Simulation summary

- Sr3DyRhO6 (#167): DFT (r2SCAN) strongest infrared line wavenumber 486 cm-1, intensity of the strongest infrared line 1438 km/mol, total infrared intensity 6449 km/mol, highest longitudinal-optic (LO) polar mode frequency 598 cm-1
- NaTlO2 (#166): DFT (r2SCAN) strongest infrared line wavenumber 269 cm-1, intensity of the strongest infrared line 1633 km/mol, total infrared intensity 2042 km/mol, highest longitudinal-optic (LO) polar mode frequency 468 cm-1
- orthorhombic perovskite sodium nickel trifluoride: r²SCAN+U and HSE06 strongest infrared line wavenumber 436 cm-1, intensity of the strongest infrared line 176 km/mol, total infrared intensity 964 km/mol, highest longitudinal-optic (LO) polar mode frequency 537 cm-1
- Rb2Se3 (Cmc21): r²SCAN+rVV10 and r²SCAN strongest infrared line wavenumber 236 cm-1, intensity of the strongest infrared line 154 km/mol, total infrared intensity 352 km/mol, highest longitudinal-optic (LO) polar mode frequency 252 cm-1
- Ba3Sc2Ge4O14 (#5): DFT (r2SCAN) strongest infrared line wavenumber 728 cm-1, intensity of the strongest infrared line 1259 km/mol, total infrared intensity 16113 km/mol, highest longitudinal-optic (LO) polar mode frequency 849 cm-1
- LaPdSbO6 (#149): DFT (r2SCAN) strongest infrared line wavenumber 493 cm-1, intensity of the strongest infrared line 2288 km/mol, total infrared intensity 6528 km/mol, highest longitudinal-optic (LO) polar mode frequency 682 cm-1
- gallium metaphosphate (#9): DFT (r2SCAN) strongest infrared line wavenumber 1106 cm-1, intensity of the strongest infrared line 1662 km/mol, total infrared intensity 10879 km/mol, highest longitudinal-optic (LO) polar mode frequency 1342 cm-1
- barium nickel vanadate (#148): PBEsol+U strongest infrared line wavenumber 728 cm-1, intensity of the strongest infrared line 5286 km/mol, total infrared intensity 9261 km/mol, highest longitudinal-optic (LO) polar mode frequency 945 cm-1
- CuC6H8O4·2H2O (#2): r²SCAN+rVV10 and HSE06 strongest infrared line wavenumber 2935 cm-1, intensity of the strongest infrared line 5324 km/mol, total infrared intensity 15733 km/mol, highest longitudinal-optic (LO) polar mode frequency 3231 cm-1
- KCdZn2(BO3)2F (#163): DFT (r2SCAN) strongest infrared line wavenumber 1243 cm-1, intensity of the strongest infrared line 5434 km/mol, total infrared intensity 7896 km/mol, highest longitudinal-optic (LO) polar mode frequency 1356 cm-1
- Cu2HgSiSe2S2 (#5): DFT (r2SCAN) strongest infrared line wavenumber 435 cm-1, intensity of the strongest infrared line 607 km/mol, total infrared intensity 2215 km/mol, highest longitudinal-optic (LO) polar mode frequency 501 cm-1
- lithium yttrium tetraphosphate (#15): DFT (r2SCAN) strongest infrared line wavenumber 1037 cm-1, intensity of the strongest infrared line 2807 km/mol, total infrared intensity 13488 km/mol, highest longitudinal-optic (LO) polar mode frequency 1338 cm-1